DFT results

GGA-PBEsol gives a sheet of NbSSe (+1.5% uniaxial strain in its plane, at right angles to a shortest lattice vector) (remark: doubtful) an E_vac − E_F of 5.70 eV.
DFT-LDA predicts that an ultrathin sheet of In2Te3 (in the unit cell of Sb2Te3) has an E_vac − E_F of 5.60 eV.
GGA-PBEsol gives an ultrathin sheet of LuNbS6 (+3% in-plane uniaxial strain perpendicular to the shortest lattice vector, other dimensions fixed) an E_vac − E_F of 5.87 eV.
GGA-PBE predicts that an ultrathin sheet of Ta4SeTe has an E_vac − E_F of 3.75 eV.
DFT-LDA gives an ultrathin sheet of VS2 an E_vac − E_F of 5.67 eV.
GGA-PBEsol predicts that a sheet of FeVS2Te2 (remark: doubtful) has an E_vac − E_F of 4.17 eV.
r²SCAN predicts that an ultrathin sheet of ReSSe (remark: doubtful) has an E_vac − E_F of 4.23 eV.
MS2 gives an ultrathin sheet of VSSe (remark: doubtful) an E_vac − E_F of 5.01 eV.
GGA-PBEsol gives an ultrathin sheet of VMoSeTe3 (biaxial strain ε_∥ = +1.2%) (remark: doubtful) an E_vac − E_F of 5.15 eV.
GGA-PBE gives a sheet of HfSnS2Se2 (remark: doubtful) an E_vac − E_F of 6.27 eV.
r²SCAN gives a sheet of HfSnSe4 an E_vac − E_F of 6.14 eV.
r2SCAN+rVV10 gives an ultrathin sheet of CeTe3 (biaxial strain ε_∥ = -2%) an E_vac − E_F of 4.70 eV.
GGA-PBE gives an ultrathin sheet of Nb2SnMoS8 an E_vac − E_F of 5.92 eV.
GGA-PBEsol gives an ultrathin sheet of Hf3SnSe2S6 (biaxial strain ε_∥ = +3%) an E_vac − E_F of 6.41 eV.
GGA-PBE gives an ultrathin sheet of WTe2 (uniaxially strained in-plane by +1%, normal to a shortest lattice vector) an E_vac − E_F of 4.28 eV.
rSCAN predicts that an ultrathin sheet of TaInPI (remark: doubtful) has an E_vac − E_F of 3.41 eV.
GGA-PBE gives an ultrathin sheet of MoSnS4 an E_vac − E_F of 5.71 eV.
GGA-PBEsol predicts that a sheet of W4Te3S5 (+0.75% biaxial strain in its plane) (remark: doubtful) has an E_vac − E_F of 5.15 eV.
GGA-PBEsol gives an ultrathin sheet of Ge an E_vac − E_F of 4.62 eV.
GGA-PBE predicts that a sheet of WSeTe has an E_vac − E_F of 4.55 eV.
GGA-PBEsol predicts that an ultrathin sheet of ScNbSe6 (in the unit cell of LuNbSe6) (remark: doubtful) has an E_vac − E_F of 5.52 eV.
DFT-LDA predicts that an ultrathin sheet of IrAsI (remark: doubtful) has an E_vac − E_F of 4.53 eV.
WC predicts that a sheet of HfTiSe2Te2 (remark: doubtful) has an E_vac − E_F of 5.04 eV.
GGA-PBEsol gives an ultrathin sheet of LiSe4Br an E_vac − E_F of 5.55 eV.